Calculated properties

Task: estimate the MS2 result for Ag2VPO6 [C2/m].
Answer: hole mass (harmonic mean over directions) 3.412 m_e

Q: What does GGA-PBEsol give for magnesium peroxide [No. 205] (remark: doubtful)?
A: The hole mass (harmonic mean over directions) is 3.711 m_e.

Task: estimate the GGA-PBEsol result for Bi6O8Te [R-3] (remark: doubtful).
Answer: hole mass (harmonic mean over directions) 2.027 m_e

Task: estimate the mBJ result for ilmenite-type zinc metastannate (-3% [0001] uniaxial strain, lateral dimensions fixed) (remark: doubtful).
Answer: hole mass (harmonic mean over directions) 3.193 m_e

Task: estimate the rev-vdW-DF2 result for Cl2Ge2O2Zn [No. 12].
Answer: hole mass (harmonic mean over directions) 1.456 m_e

Task: estimate the r²SCAN+D3(BJ) result for antimony selenoiodide [No. 186].
Answer: hole mass (harmonic mean over directions) 0.855 m_e, shear modulus (Hill average) 11.92 GPa, Young's modulus (Hill average) 30.48 GPa, elastic constant C11 56.59 GPa and elastic constant C12 22.91 GPa

Q: What does GGA-PBEsol give for Cd6TeS5 [P31m]?
A: The hole mass (harmonic mean over directions) is 0.283 m_e, the shear modulus (Hill average) is 16.43 GPa, the Young's modulus (Hill average) is 44.99 GPa, the elastic constant C11 is 79.92 GPa and the elastic constant C12 is 48.49 GPa.

Q: What does MS-B86bl give for C2H4P4 [No. 9]?
A: The hole mass (harmonic mean over directions) is 2.517 m_e.

Q: What does HSE give for RbKSrCr2O8 [R3m] (+4.5% biaxial strain in the (0001) plane, other dimensions held) (remark: doubtful)?
A: The hole mass (harmonic mean over directions) is 3.635 m_e.

Q: What does DFT-LDA give for nitrogen [No. 71] (remark: doubtful)?
A: The hole mass (harmonic mean over directions) is 5.046 m_e.

Task: estimate the HSE06+D3 result for dinitrogen monoxide [No. 62] (remark: doubtful).
Answer: hole mass (harmonic mean over directions) 3.884 m_e

Q: What does r²SCAN give for Pb5Se7SnZn [No. 160]?
A: The hole mass (harmonic mean over directions) is 0.638 m_e.

Q: What does GGA-PBEsol give for Rb2Pb2AsP [R3m]?
A: The hole mass (harmonic mean over directions) is 0.410 m_e.

Task: estimate the HISS result for K3Tl2AuO2Te [P-4m2] (remark: doubtful).
Answer: hole mass (harmonic mean over directions) 0.787 m_e

Q: What does DFT-LDA give for Ca2GeS4 [No. 11]?
A: The hole mass (harmonic mean over directions) is 0.654 m_e.

Task: estimate the DFT-LDA result for C2H8IN [C2/m].
Answer: hole mass (harmonic mean over directions) 1.626 m_e

Q: What does r²SCAN give for Hg2S3Sn4Te3 [No. 6] (at 1 GPa)?
A: The hole mass (harmonic mean over directions) is 0.389 m_e.

Task: estimate the r²SCAN result for CuHf2N4Sc [No. 63].
Answer: hole mass (harmonic mean over directions) 0.984 m_e

Q: What does r²SCAN+D3(BJ) give for Hf3S5Te [No. 157]?
A: The hole mass (harmonic mean over directions) is 0.459 m_e, the shear modulus (Hill average) is 23.09 GPa, the Young's modulus (Hill average) is 56.04 GPa, the elastic constant C11 is 133.8 GPa and the elastic constant C12 is 25.02 GPa.

Q: What does GGA-PBEsol give for AgC2N3 [Pnma] (remark: doubtful)?
A: The hole mass (harmonic mean over directions) is 1.206 m_e.

Task: estimate the r²SCAN+D3(BJ) result for C2H6Hg2O6S2 [No. 15] (at 6 GPa).
Answer: hole mass (harmonic mean over directions) 1.639 m_e

Task: estimate the r²SCAN result for baddeleyite (zirconium oxide) (uniaxially strained by -3% along [001]) (remark: doubtful).
Answer: hole mass (harmonic mean over directions) 2.197 m_e

Q: What does r²SCAN give for AgO2Sc [No. 156] (remark: doubtful)?
A: The hole mass (harmonic mean over directions) is 3.614 m_e.

Task: estimate the GGA-PBEsol result for HgPbS2 [No. 122].
Answer: hole mass (harmonic mean over directions) 2.366 m_e

Q: What does LAK give for thallium lead iodide [No. 63] (remark: doubtful)?
A: The hole mass (harmonic mean over directions) is 0.814 m_e.

Q: What does GGA-PBEsol give for AlHfO6Ta [No. 102]?
A: The hole mass (harmonic mean over directions) is 1.901 m_e.

Q: What does GGA-PBEsol give for AsBaCuOSr [No. 8]?
A: The hole mass (harmonic mean over directions) is 0.311 m_e, the shear modulus (Hill average) is 32.35 GPa, the Young's modulus (Hill average) is 81.48 GPa, the highest zone-centre vibration of the computed cell is 415.1 cm⁻¹, the Poisson's ratio (Hill average) is 0.259 and the longitudinal speed of sound in a polycrystal is 4.186 km/s.

Task: estimate the GGA-PBEsol result for PtS4Sn [No. 115].
Answer: hole mass (harmonic mean over directions) 0.927 m_e

Q: What does r²SCAN give for YScAl2N4 [R3m]?
A: The hole mass (harmonic mean over directions) is 0.482 m_e.

Task: estimate the GGA-PBEsol result for aluminum tetraoxycarbide [No. 36] (applied [010]–[100] shear of +4.5%) (remark: doubtful).
Answer: hole mass (harmonic mean over directions) 4.766 m_e

Q: What does r²SCAN+rVV10 give for Mo3S2Te6W [No. 44] (+1.5% (010) biaxial strain, out-of-plane dimension fixed)?
A: The hole mass (harmonic mean over directions) is 1.208 m_e, the energy relative to the unstrained cell is 5.708 meV/atom and the mean in-plane stress, positive in tension is 2.582 GPa.

Q: What does r²SCAN give for ScGaAl2O6 [P-3m1] (on the lattice of ScInAl2O6) (remark: doubtful)?
A: The hole mass (harmonic mean over directions) is 0.901 m_e.